Simulation summary

hcp cobalt (0001) surface (P6$_3$/mmc), 17.9 Å thick; DFT-LDA; density of states N(E) averaged over approximately E$_F$ ± 0.2 eV 0.895 states/eV per atom; spin polarization near E$_F$ -54.45 %; largest single-site spin moment (m$_{max}$) 1.686 Bohr magnetons; MAE per atom (> 0 for easy axis) 0.025 meV/atom; areal magnetocrystalline anisotropy energy density of the film (easy axis positive) 0.697 mJ/m²; local orbital moment on the most magnetic species 0.066 Bohr magnetons